Computed values

formula	space group	theory	electronic DOS in a window of about ±0.4 eV centered on the Fermi energy [states/eV per atom]	Voigt–Reuss–Hill shear modulus [GPa]	Hill-averaged Young's modulus [GPa]	elastic constant C$_{11}$ [GPa]	elastic constant C$_{12}$ [GPa]	elastic constant C$_{13}$ [GPa]
ZrTi$_3$Mn$_2$ intermetallic	#123	r2SCAN	1.093	48.98	131.6	274.9	87.82	87.40